Formula; System; Method; Remark; Saddle-point energy relative to the isolated reactants [eV]; Reaction barrier from the adsorbed state [eV]; ETS(inhibited) − ETS(uninhibited), each at its best site [eV]
clean ruthenium (0001) surface; "reaction Hf(MeCp)2Me(OMe) → C14H19HfO* + H* (by C-H scission; Hf(MeCp)2Me(OMe) = methoxo(methyl)bis(methylcyclopentadienyl)hafnium) at a full inhibitor layer of butylphosphonic acid (bound by BuPO3H2 → PC4H10O3* + ½ H2; 5.7 per nm²), less one molecule per cell,, supercell area of 1.57 nm²"; optB88-vdW//r²SCAN+rVV10; "not checked against measurements; a higher saddle may lie on the way; an unconfirmed saddle; the reference layer relaxed to a lower form"; 2.13; 3.22; 3.71